Calculated properties

We ran PBE on Hf₃ZrN₄(11-20) (#166) (6.4 Å thick) and found that its nearest-neighbor distance averaged over all atoms is 2.169 Å, its z_max − z_min of the slab's atomic positions is 4.708 Å and its shortest interatomic distance d_min is 2.142 Å.
When Rh₂CoNi₂Al₅(100) (#12) (17.6 Å thick) is calculated with PBEsol, the nearest-neighbor distance averaged over all atoms is 2.443 Å, the z_max − z_min of the slab's atomic positions is 16.25 Å and the shortest interatomic distance d_min is 2.310 Å.
We ran PBEsol on MnP-type NiSi(100) (7.7 Å thick) and found that its nearest-neighbor distance averaged over all atoms is 2.263 Å, its z_max − z_min of the slab's atomic positions is 6.676 Å and its shortest interatomic distance d_min is 2.226 Å.
We ran PBEsol on the (100) surface of ZrTiGe2Si2 (C2) (8.7 Å film) and found that its nearest-neighbor distance averaged over all atoms is 2.571 Å, its z_max − z_min of the slab's atomic positions is 6.684 Å and its shortest interatomic distance d_min is 2.513 Å.
We ran PBE on the (110) surface of HfNbCN (P4/mmm) (9.0 Å film) and found that its nearest-neighbor distance averaged over all atoms is 2.163 Å, its z_max − z_min of the slab's atomic positions is 6.962 Å and its shortest interatomic distance d_min is 2.045 Å.
When the (100) surface of Ti3CN2 (C2/m) (9.0 Å film) is calculated with r2SCAN, the nearest-neighbor distance averaged over all atoms is 2.042 Å, the z_max − z_min of the slab's atomic positions is 7.584 Å and the shortest interatomic distance d_min is 1.994 Å.
We ran r2SCAN on GaAl₃O₆(11-20) (#148) (7.3 Å thick) and found that its nearest-neighbor distance averaged over all atoms is 1.771 Å, its z_max − z_min of the slab's atomic positions is 6.978 Å and its shortest interatomic distance d_min is 1.683 Å.
We ran r2SCAN on the (11-20) surface of InGaP2 (P3m1) (8.0 Å film) and found that its nearest-neighbor distance averaged over all atoms is 2.380 Å, its z_max − z_min of the slab's atomic positions is 6.665 Å and its shortest interatomic distance d_min is 2.300 Å.
When BaCoMnGe₂(010) (#43) (8.0 Å thick) is calculated with PBE (remark: doubtful), the nearest-neighbor distance averaged over all atoms is 2.546 Å, the z_max − z_min of the slab's atomic positions is 6.465 Å and the shortest interatomic distance d_min is 2.283 Å.
We ran r2SCAN on TlSe-type TlInS₂(100) (#140) (11.6 Å thick) and found that its nearest-neighbor distance averaged over all atoms is 2.695 Å, its z_max − z_min of the slab's atomic positions is 10.33 Å and its shortest interatomic distance d_min is 2.468 Å.
We ran PBEsol on the (100) surface of FeCoTe2 (Imm2) (5.9 Å film) and found that its nearest-neighbor distance averaged over all atoms is 2.432 Å, its z_max − z_min of the slab's atomic positions is 4.159 Å and its shortest interatomic distance d_min is 2.327 Å.
We ran PBE+D3(BJ) on a sheet of NiSePS2 (C2) (2 layers) and found that its nearest-neighbor distance averaged over all atoms is 2.155 Å, its out-of-plane distance between the outermost atoms is 9.556 Å and its avg. interlayer spacing is 6.275 Å.